DFT results

Task: estimate the DFT-r2SCAN result for Fe4Al3Ge in P4/mmm.
Answer: largest spin moment on one atom 1.011 μB

Q: What does rev-vdW-DF2 give for an atomically thin sheet of VTeI in P2_1/m (1-layer)?
A: The largest spin moment on one atom is 1.975 μB.

Q: What does DFT-r2SCAN give for K substituting for Ca (site 1 of 2) in Ca3V2O8 in C2/m (8.33% K)?
A: The largest spin moment on one atom is 0.078 μB.

Task: estimate the HISS result for the (100) facet of Sr2MnO3Cl in P4/nmm (7.7 Å thick).
Answer: largest spin moment on one atom 3.499 μB

Task: estimate the DFT-r2SCAN result for Cr substituting for V in VNiGe in P63mc (1 in 12) (remark: doubtful).
Answer: largest spin moment on one atom 3.193 μB

Task: estimate the r2SCAN+rVV10 result for the (010) facet of LiMnF4 in P2_1/c (7.0 Å thick).
Answer: largest spin moment on one atom 3.436 μB

Task: estimate the vdW-DF2 result for TiIrCoSi in F-43m (remark: not the ground state).
Answer: largest spin moment on one atom 1.465 μB

Q: What does DFT-PBEsol give for Fe2CoGe in F-43m?
A: The largest spin moment on one atom is 2.670 μB.

Task: estimate the DFT-HSE06 result for a sheet of InSnCrF6 in P3 (2 layers).
Answer: largest spin moment on one atom 2.877 μB

Q: What does HSE12s give for the (11-20) facet of ZnMoF6 in R-3 (13.0 Å thick)?
A: The largest spin moment on one atom is 1.301 μB.

Task: estimate the DFT-r2SCAN result for La2CoNiO5 in P-1.
Answer: largest spin moment on one atom 2.465 μB

Task: estimate the DFT-r2SCAN result for the (11-20) surface of CsFeGaF6 in P312 (5.4 Å film) (remark: doubtful: the result may have an error that comes from the set-up or the analysis).
Answer: largest spin moment on one atom 3.383 μB

Q: What does DFT-r2SCAN give for the (11-20) surface of NaGdSe2 in R-3m (8.3 Å film)?
A: The largest spin moment on one atom is 7.029 μB.

Task: estimate the DFT-r2SCAN result for Rb3IrO4 in I4/mmm.
Answer: largest spin moment on one atom 0.784 μB

Task: estimate the DFT-r2SCAN result for the (10-10) facet of BaCoO2 in P3_121 (16.4 Å thick).
Answer: largest spin moment on one atom 2.455 μB

Q: What does DFT-r2SCAN give for the (101) facet of CaLaCo4As4 in P4/mmm (7.4 Å thick) (remark: doubtful: the cells may be in different spin or electronic states, so their differences needn't come from the stated change)?
A: The largest spin moment on one atom is 1.414 μB.

Q: What does rVV10 give for FeC6N6H8O2 in C2/m?
A: The largest spin moment on one atom is 3.492 μB.

Task: estimate the MS-B86bl result for ZnFePO5 in P-1.
Answer: largest spin moment on one atom 4.042 μB

Q: What does DFT-PBEsol give for a vanadium substitutional on Nb in Cu3Nb2O8 in P-1 (site fraction 1/4) (remark: not the ground state)?
A: The largest spin moment on one atom is 0.538 μB.

Q: What does DFT-HSE06 give for TiTaVNbO8 in Pmm2?
A: The largest spin moment on one atom is 1.780 μB.

Q: What does DFT-r2SCAN give for the (001) surface of SrAgCrTe3 in P21/m (9.4 Å film)?
A: The largest spin moment on one atom is 3.572 μB.

Q: What does DFT-r2SCAN give for the Ir(Ta) defect in wolframite-type ScTaO4 (25% Ir doping) (remark: doubtful: two programs disagree under PBEsol)?
A: The largest spin moment on one atom is 0.927 μB.

Q: What does DFT-r2SCAN give for the neutral V(Y) defect (5-fold site) in Y2FeC2 in C2/m (30-atom simulation cell)?
A: The largest spin moment on one atom is 2.196 μB.

Task: estimate the DFT-HSE06 result for the In(Sr) defect in BaSr2AlO4F in I4/mcm (site fraction 1/8) (remark: doubtful).
Answer: largest spin moment on one atom 0.228 μB